Formula  Space group  Case  Method  Remark  Result
Ga$_{4}$AuAg  P4/mmm  -  DFT-r2SCAN  -  N(E) within ~0.4 eV of E$_{F}$ 0.287 states/eV per atom
Sc$_{3}$YAs$_{3}$S  Amm2  -  DFT-PBEsol  -  N(E) within ~0.4 eV of E$_{F}$ 0.250 states/eV per atom; polycrystalline shear modulus in the Voigt-Reuss-Hill approximation 61.31 GPa; Young's modulus E in the Hill approximation 150.8 GPa; ω$_{max}$(Γ) of the simulation cell 289.7 cm^-1; mixing enthalpy with respect to Cmmm Sc$_{4}$As$_{3}$S and Cmmm Y$_{4}$As$_{3}$S 11.82 meV atom⁻¹; Voigt-Reuss-Hill Poisson ratio ν$_{VRH}$ 0.230
GaFeCo$_{2}$  P4/mmm  -  HISS  -  N(E) within ~0.4 eV of E$_{F}$ 0.297 states/eV per atom; spin polarization near E$_{F}$ -29.93 %; largest local spin magnetic moment μ$_{spin}$ 3.276 Bohr magnetons
MnIrBr₆  R-3  -  DFT-r2SCAN  -  N(E) within ~0.4 eV of E$_{F}$ 0.671 states/eV per atom; ω$_{max}$(Γ) of the simulation cell 213.0 cm^-1; largest local spin magnetic moment μ$_{spin}$ 4.482 Bohr magnetons
Zn$_{3}$AuCdRh  I4/mmm  -  HISS  -  N(E) within ~0.4 eV of E$_{F}$ 0.202 states/eV per atom; mixing enthalpy with respect to P4/mmm RhAu$_{2}$Zn$_{3}$ and P4/mmm RhCd$_{2}$Zn$_{3}$ -27.02 meV atom⁻¹
half-Heusler CuMgSb  F-43m  -  DFT-r2SCAN  doubtful  N(E) within ~0.4 eV of E$_{F}$ 0.094 states/eV per atom
V$_{3}$TaHf$_{2}$N$_{6}$  R32  -  DFT-r2SCAN  -  N(E) within ~0.4 eV of E$_{F}$ 0.421 states/eV per atom
HfTi$_{5}$CN$_{5}$  P3m1  -  HSE03  -  N(E) within ~0.4 eV of E$_{F}$ 0.306 states/eV per atom
AlSe (aluminium monoselenide)  Immm  -  DFT-r2SCAN  -  N(E) within ~0.4 eV of E$_{F}$ 0.385 states/eV per atom; ω$_{max}$(Γ) of the simulation cell 306.1 cm^-1
PtPdIr$_{2}$O$_{8}$  Immm  -  DFT-PBEsol  -  N(E) within ~0.4 eV of E$_{F}$ 0.613 states/eV per atom; ω$_{max}$(Γ) of the simulation cell 753.5 cm^-1
Nb$_{2}$Ti  P6$_{3}$/mmc  -  DFT-PBEsol  -  N(E) within ~0.4 eV of E$_{F}$ 1.200 states/eV per atom; ω$_{max}$(Γ) of the simulation cell 280.4 cm^-1
Ta10SiGe  C2/m  -  HSE12s  -  N(E) within ~0.4 eV of E$_{F}$ 0.581 states/eV per atom
Ti3AlN  P4/mbm  on the lattice of Ti3GaN  DFT-r2SCAN  -  N(E) within ~0.4 eV of E$_{F}$ 0.721 states/eV per atom
ZrHfY$_{4}$N$_{6}$  C2/m  under biaxial strain of -3.6% in the (001) plane  HSEsol+SOC  -  N(E) within ~0.4 eV of E$_{F}$ 0.152 states/eV per atom; E$_{strain}$ 53.36 meV atom⁻¹; avg. in-plane stress (+ = tension) -19.05 GPa
AuAgCo$_{4}$Hf$_{2}$  I4/mmm  -  DFT-PBEsol  -  N(E) within ~0.4 eV of E$_{F}$ 0.750 states/eV per atom; spin polarization near E$_{F}$ -58.50 %; polycrystalline shear modulus in the Voigt-Reuss-Hill approximation 102.2 GPa; Young's modulus E in the Hill approximation 261.7 GPa; ω$_{max}$(Γ) of the simulation cell 249.8 cm^-1; largest local spin magnetic moment μ$_{spin}$ 0.517 Bohr magnetons
AgCuGa4  P4/mmm  -  r²SCAN+rVV10  -  N(E) within ~0.4 eV of E$_{F}$ 0.272 states/eV per atom
NbTiB$_{4}$  Pmmm  superlattice, 1/1 stacking  AM05  -  N(E) within ~0.4 eV of E$_{F}$ 0.240 states/eV per atom
Al$_{6}$CoRu$_{5}$  P4/mmm  -  LAK  -  N(E) within ~0.4 eV of E$_{F}$ 0.653 states/eV per atom
V2Se  P4/nmm  -  HSEsol  -  N(E) within ~0.4 eV of E$_{F}$ 0.569 states/eV per atom
AgGeSeS$_{2}$  C2/m  -  BEEF-vdW  -  N(E) within ~0.4 eV of E$_{F}$ 0.438 states/eV per atom
VNb$_{2}$S$_{3}$  R32  -  DFT (LDA)  -  N(E) within ~0.4 eV of E$_{F}$ 0.662 states/eV per atom; mixing enthalpy with respect to P$\bar{6}$m2 NbS and P$\bar{6}$m2 VS 27.82 meV atom⁻¹
Nb6Pt3CuNi2  C2/m  at 20 GPa  DFT (LDA)  -  N(E) within ~0.4 eV of E$_{F}$ 0.624 states/eV per atom
NbTa$_{3}$As$_{4}$S$_{4}$  Pm  -  BEEF-vdW  -  N(E) within ~0.4 eV of E$_{F}$ 0.662 states/eV per atom
ordered Ca$_{5}$Mg$_{0.5}$Cd$_{0.5}$  I4/mmm  -  rev-vdW-DF2  -  N(E) within ~0.4 eV of E$_{F}$ 1.089 states/eV per atom